Formula; Space group; System; Theory; Remark; Result
Si(110):H (one H per top Si atom) after 9.6 nm⁻² of the H is displaced by Cl; -; removal of one surface atom as SiCl4(g), surface unit cell of 1.25 nm²; rev-vdW-DF2//r2SCAN+rVV10; "not checked against measurements; an upper bound"; removal energy (at the easiest site found, with any ligands taken from the surface) 2.68 eV
the gas-phase dissociative ionization e⁻ + SnF3I → SnF2I⁺ + F + 2 e⁻; -; -; CCSD(T)//ωB97X-D3(BJ); not checked against measurements; thermochemical threshold energy at 0 K 13.53 eV
gas-phase electron-impact dissociative ionization e + SiFBr2I → SiFBr2⁺ + I + 2e; -; -; B2GP-PLYP-D3(BJ)//ωB97X-D3(BJ); not checked against measurements; thermochemical threshold energy at 0 K 10.97 eV
pristine cobalt (0001) substrate; -; C atom (bonded to N and 2 C) of intact adsorbed aniline, surface concentration Γ = 1.19 nm⁻²; PBEsol ΔSCF on r2SCAN+rVV10 geometries; its lab check passed, but had no case like this; core-level C 1s binding energy (from the Fermi level, calibrated to one measured line) 285.91 eV
sinoite (disilicon dinitride oxide); -; Si-site vacancy, charge state +1, total spin 1/2, approximate point group C1; HSE06 hybrid DFT; the state is in doubt; "net spin on all the N atoms 0.20 electrons; net spin on all the O atoms 0.81 electrons; net spin on all the Si atoms -0.01 electrons"
polar orthorhombic (Pca21) ZrO2 with Y on 6.25% of the cation sites and compensating vacancies on 1.56% of the O sites; -; (001) film at +3% biaxial strain, one quasi-random Zr30Y2O63 cell, uniform polarization reversal with oxygen crossing the cation planes, through Pbcm; r2SCAN+rVV10; not checked against measurements; "switching barrier 145.7 meV per formula unit; energy of the reversed state relative to the start, with the dopants left in place 3.6 meV per formula unit; spontaneous polarization (half the charge switched along c) 72.3 μC/cm²"
m-Hf0.5Zr0.5O2 (P21/c); -; film constrained in plane to the (001) net of the polar phase, biaxially strained by +1%, own lowest-energy orientation, alloy modeled by one Hf16Zr16O64 SQS; r2SCAN+rVV10; -; "effective coordination number of Hf 6.8; mean bond length of Hf 2.136 Å; effective coordination number of Zr 6.8; mean bond length of Zr 2.148 Å; effective coordination number of O 3.5; mean bond length of O 2.142 Å"
acetylacetone (enol) adsorbed on bare β-Ga2O3(010); -; adsorbed without dissociation, 0.73/nm²; rev-vdW-DF2//r2SCAN+rVV10; "the surface is metastable, as it has a lower form; at best metastable, as a reacted form is lower in r2SCAN+rVV10; a bond of the surface opens"; adsorption energy (negative if bound) -1.86 eV
monoclinic ZrO2; P21/c; Ge on Zr's site next to a vacancy of O, charge +2, on the O site with 3 Zr at 2.05 to 2.16 Å; r2SCAN meta-GGA; -; "Bader charge of O (one atom 1.5 Å from the defect's centre) -1.35 e; Bader charge of O (one atom 1.7 Å from the defect's centre) -1.32 e; Bader charge of O (one atom 2.0 Å from the defect's centre) -1.31 e; Bader charge of O (one atom 2.7 Å from the defect's centre) -1.30 e; Bader charge of Zr (one atom 2.7 Å from the defect's centre) 2.63 e; Bader charge of Zr (one atom 2.8 Å from the defect's centre) 2.65 e"
adlayer of tmeda on Al/Co-terminated CoAl(110); -; 1.6 nm² cell, tmeda: tetramethylethylenediamine; optB88-vdW//rev-vdW-DF2; "not checked against measurements; at best metastable in rev-vdW-DF2"; mean adsorption energy per adsorbate (negative if bound) (2.5 per nm²) -1.00 eV
two-atom system of uncharged O and Rb in free space; -; lowest potential curve found, separated-atom asymptote set to zero; scalar-relativistic LDA; not checked against measurements; "interaction energy (1 Å apart) 41.48 eV; interaction energy (1.1 Å apart) 23.60 eV; interaction energy (1.2 Å apart) 13.17 eV; interaction energy (1.3 Å apart) 6.987 eV; interaction energy (1.4 Å apart) 3.179 eV; interaction energy (1.5 Å apart) 0.721 eV"
ZrO2 (polar orthorhombic Pca2₁) doped with Ga on 6.25% of the cation sublattice and charge-balanced by vacancies on 1.56% of O sites; -; (111) film, +2% biaxial strain, one Zr30Ga2O63 SQS; r2SCAN meta-GGA; "not checked against measurements; the polar phase is strongly distorted"; "mean static permittivity (at fixed strain) 31.7; static permittivity normal to the film (at fixed strain) 34.4; mean optical permittivity 4.93; static permittivity along the long axis a (at fixed strain) 21.6; static permittivity along b (at fixed strain) 32.9; static permittivity along the polar axis c (at fixed strain) 40.5"